First-principles data

formula; case; theory; remark; result
Al(CH3)2Cp adsorbed on Al-terminated Ni2Al3(10-11); -; rev-vdW-DF2; an adsorbate's ring lies on the surface, and has nearly left its metal; "shortest bond from adsorbate Al to surface Al 2.74 Å; shortest bond from adsorbate C to surface Al 2.05 Å; longest Al-C bond length within the adsorbate 2.20 Å; longest C-C bond length within the adsorbate 1.55 Å"
Al(N(CH3)2)2Cl on D023-ZrAl3(110), Al-terminated; -; rev-vdW-DF2; -; "shortest bond from adsorbate Al to surface Al 2.82 Å; shortest bond from adsorbate Al to surface Zr 2.96 Å; shortest bond from adsorbate N to surface Al 2.02 Å; longest Al-N bond length within the adsorbate 2.02 Å; longest C-N bond length within the adsorbate 1.49 Å; Al-Cl bond length within the adsorbate 2.20 Å"
Al(CH3)(ads) on (Al,Rh)-terminated RhAl(110) with C preadsorbed at 8.9 nm⁻²; slab area 1.01 × 10⁻¹⁴ cm² per cell; rev-vdW-DF2; "the surface itself rearranges; the layer rearranges into a lower form than its reference; may include a further rebuilding of the surface; the layer is metastable"; "shortest bond from adsorbate Al to surface Al 2.69 Å; shortest bond from adsorbate Al to surface Rh 2.76 Å; Al-C bond length within the adsorbate 1.96 Å; C-H bond length within the adsorbate 1.10 Å"
AlH3(N(CH3)3) adsorbed on Al-terminated γ-TiAl(110) precovered with 17.5 Al per nm²; 1.37 nm² cell; rev-vdW-DF2; -; "shortest bond from adsorbate Al to surface Al 2.65 Å; shortest bond from adsorbate H to surface Al 1.71 Å; Al-N bond length within the adsorbate 2.10 Å; longest C-N bond length within the adsorbate 1.49 Å; longest Al-H bond length within the adsorbate 1.82 Å"
AlH2(Me-amd) adsorbed on Al-terminated NiAl(100); Me-amd: N,N'-dimethylacetamidinate; rev-vdW-DF2; -; "shortest bond from adsorbate Al to surface Al 2.63 Å; shortest bond from adsorbate N to surface Al 1.99 Å; shortest bond from adsorbate C to surface Al 2.12 Å; shortest bond from adsorbate H to surface Al 1.71 Å; Al-N bond length within the adsorbate 2.01 Å; longest C-N bond length within the adsorbate 1.54 Å"